Calculated properties

When fluorite-type PtSn2 [Fm-3m] is calculated with GGA-PBEsol, the near-Fermi-level density of states (DOS, window half-width ≈ 0.2 eV) is 0.348 states/eV per atom and the mean carrier speed at the Fermi energy is 8.784 10⁵ m/s. We ran GGA-PBEsol on La2Hf2O5Se2 [I4/mmm] and found that its elastic modulus C13 is 82.95 GPa, its elastic modulus C33 is 159.4 GPa, its elastic modulus C44 is 36.62 GPa, its Voigt-Reuss-Hill Poisson ratio ν_VRH is 0.305, its longitudinal acoustic velocity (polycrystalline average) is 5.137 km/s and its polycrystalline transverse sound velocity is 2.721 km/s. We ran r²SCAN on RbHS [P2_1/m, #11] (lattice fixed to that of CsHS) and found that its mean nearest-neighbour distance is 1.975 Å and its ⟨d_NN⟩ (Rb site, 10-fold coordination) is 3.566 Å. We ran r²SCAN on Rb2SiF2Cl4 [C2/m, #12] and found that its cell volume per atom is 25.0 Å³/atom. We ran r²SCAN+rVV10 on ZrNbSe4 [P2/m, #10] and found that its ΔE_f is -1.23 eV atom⁻¹. We ran DFT-LDA on MgScIrPt [P4mm, #99] and found that its cell volume per atom is 15.4 Å³/atom. We ran GGA-PBEsol on ordered In0.5Ga1.5AsN [Pm, #6] and found that its near-Fermi-level density of states (DOS, window half-width ≈ 0.4 eV) is 0.114 states/eV per atom, its largest normal-mode wavenumber at the simulation cell's Brillouin-zone center is 544.3 1/cm and its alloy formation enthalpy from the Pm parent compounds InGa3As4 and InGa3N4 is 207.9 meV atom⁻¹. We ran GGA-PBEsol on Cs2SrZn2SeS3 [Cm, #8] and found that its orientationally averaged effective hole mass (harmonic average) is 0.730 mₑ, its G_H is 16.84 GPa, its Hill Young's modulus E_H is 42.05 GPa, its largest normal-mode wavenumber at the simulation cell's Brillouin-zone center is 313.3 1/cm, its alloy formation enthalpy from the C2/m parent compounds Cs2SrZn2Se4 and Cs2SrZn2S4 is -1.507 meV atom⁻¹ and its Voigt-Reuss-Hill Poisson ratio ν_VRH is 0.248. As measured, unstrained Zr2Ni (I4/mcm) has a density of 7.234 g/cm³ (single crystal, 293 K). As measured, unstrained Zr2Ni (CuAl2 type, I4/mcm) has a = 6.49, c = 5.27 Å. When CuAl2-type Zr2Ni ([110] axis strained uniaxially by +1.5%) is calculated with r²SCAN, the cell length a is 6.480 Å, the c is 5.234 Å, the mass density is 7.291 g/cm³, the mean nearest-neighbour distance is 2.708 Å, the smallest first-neighbour distance of zirconium is 2.733 Å and the maximum first-shell bond length around zirconium is 3.468 Å. In the lab, unstrained MgSe (zinc blende, F-43m) shows a band gap of 4.05 eV (300 K). When rocksalt MgSe ([111] axis strained uniaxially by -3%) is calculated with r²SCAN, the calculated smallest valence-to-conduction band gap at the same k-point is 3.298 eV. When Ta2CrTiMn2 [C2/m] is calculated with GGA-PBEsol, the lowest optical-branch frequency at the BZ center (negative for an imaginary mode) is 137.8 1/cm. When unstrained Ti3C2Ge (312 MAX phase, P63/mmc) is measured, the resistivity is 28 μΩ cm (300 K). When unstrained Ti3C2Ge (MAX phase, P63/mmc) is measured, the resistivity is 28 μΩ cm (300 K, residual resistivity ratio 5.6). We ran GGA-PBEsol on Ti3C2Ge [P63/mmc] (-0.8% biaxial strain in the (0001) plane) and found that its basal-plane resistivity due to electron-phonon scattering at 300 K is 13.75 μΩ cm, its c-axis electron-phonon resistivity at 300 K is 19.25 μΩ cm, its EPC constant λ is 0.270 and its electron mean free path at 300 K is 11.23 nm. When Al2InB2As5 [Cm, #8] is calculated with r²SCANh, the calculated bandgap energy is 1.10 eV. When CaMgSe2 [P4/mmm, #123] is calculated with MN15-L, the orientationally averaged effective hole mass (harmonic average) is 0.438 mₑ. When Ti3WRu2 [P4/mmm, #123] is calculated with PET-MAD-S 1.6 (machine-learned potential), the lowest optical-branch frequency at the BZ center (negative for an imaginary mode) is 93.75 1/cm. We ran evGW0@r²SCAN on ordered Cd0.5Zn0.5Sn0.5Ge0.5O2 [Pm, #6] and found that its calculated smallest valence-to-conduction band gap at the same k-point is 1.948 eV.